Computed values

With rVV10, we obtain for HfSn3Te4 (I4mm) (remark: doubtful: the cell and its end members may not have kept one structure) an E_mix (ref. HfTe and SnTe, both P4/nmm) of 216.9 meV atom⁻¹.
Calculations on Hf₃SnTe₄ (No. 107) with r²SCAN (remark: doubtful: it includes the strain energy of another functional's geometry) yield an E_mix (ref. HfTe and SnTe, both P4/nmm) of 122.9 meV atom⁻¹.